{"formula": "SrMgPd2Ga", "sg": "No. 119", "case": "Ga-site Al, on 1 of 5 sublattice sites", "xc": "r2SCAN+SOC", "energy of substitution [eV]": -0.1}
{"formula": "LaCoC", "sg": "P42/mmc", "case": "Gd substituting for La, 1 in 8", "xc": "r2SCAN-L", "remark": "doubtful: it includes the strain energy of another functional's geometry", "energy of substitution [eV]": -0.7}
{"formula": "ScCu5Sn2", "sg": "No. 123", "case": "Sc-site Y, on 1 of 4 sublattice sites", "xc": "DFT (r2SCAN)", "energy of substitution [eV]": 0.2}
{"formula": "TaW2MoP4", "sg": "No. 156", "case": "W-site Zr (site 1 of 2), on 1 of 8 sublattice sites", "xc": "PET-MAD-S 1.6 (machine-learned potential)", "energy of substitution [eV]": -1.9}
{"formula": "VMoO5", "sg": "P4/n", "case": "Na substituting for Mo, 1 in 4", "xc": "vdW-DF-cx", "remark": "doubtful: it includes the strain energy of another functional's geometry", "energy of substitution [eV]": 3.0}
{"formula": "Al2Ti2GeO9", "sg": "No. 12", "case": "O-site F (site 1 of 7), on 1 of 18 sublattice sites", "xc": "SevenNet-l3i5 (machine-learned potential)", "energy of substitution [eV]": -0.2}
{"formula": "Heusler NbCo2Al", "sg": "No. 225", "case": "Nb-site Na, on 1 of 8 sublattice sites", "xc": "MACE-MPA-0 (machine-learned potential)", "energy of substitution [eV]": 1.8}
{"formula": "TaWV2S8", "sg": "No. 25", "case": "vanadium-site Al (site 1 of 2), on 1 of 4 sublattice sites", "xc": "DFT (LDA)", "remark": "doubtful: it includes the strain energy of another functional's geometry", "energy of substitution [eV]": 2.0}